Simulation summary

| Formula | Space group | System | Method | Result |
|---|---|---|---|---|
| La1 Ni2 Si2 (101) | #139 | top layer Si, then Ni | r2SCAN | outward displacement of the outermost Si atoms relative to the slab centre -0.08 Å |
| Ag1 S2 Sc1 (10-12) | #164 | top layer S, then AgSc | r2SCAN | outward displacement of the outermost S atoms relative to the slab centre -0.02 Å |
| potassium tetrafluoroberyllate (100) | #62 | top layer KF, then K | r2SCAN | outward displacement of the outermost F atoms relative to the slab centre -0.02 Å; outward displacement of the outermost K atoms relative to the slab centre -0.19 Å |
| B4 Ir5 Sr2 (010) | #69 | top layer a half-occupied layer of Sr2Ir, then 2 B | r2SCAN | outward displacement of the outermost Sr atoms relative to the slab centre -0.12 Å; outward displacement of the outermost Ir atoms relative to the slab centre -0.17 Å |
| Ga(IO3)3 | P63 | (11-20) surface, ending in half a plane of Ga over O | r2SCAN | outward displacement of the outermost Ga atoms relative to the slab centre -0.89 Å |
| Sc3Ni4Si4 | Immm | (121) surface, ending in Ni over Si | r2SCAN | outward displacement of the outermost Ni atoms relative to the slab centre -0.24 Å |
| β-molybdenum digermanide (101) | #139 | top layer Ge, then Mo | r2SCAN | outward displacement of the outermost Ge atoms relative to the slab centre -0.08 Å |
| Cu1 In1 (0001) | #191 | top layer a half-occupied layer of In, then Cu3In | r2SCAN | outward displacement of the outermost In atoms relative to the slab centre -0.03 Å |